Benchmark for Mn2GaC MAX phase

### Density
| source | value | notes |
|---|---|---|
| PBE | 7.17 g/cm³ | calculated |
| r2SCAN | 7.05 g/cm³ | calculated |
| r²SCAN+rVV10 | 7.11 g/cm³ | calculated |
| expt. | 6.96 g/cm³ | theoretical density from lattice parameters |

### Lattice constant a
| source | value | notes |
|---|---|---|
| r2SCAN | 2.885 Å | calculated |
| expt. | 2.9 Å | - |

### Lattice constant c
| source | value | notes |
|---|---|---|
| r2SCAN | 12.56 Å | calculated |
| expt. | 12.55 Å | - |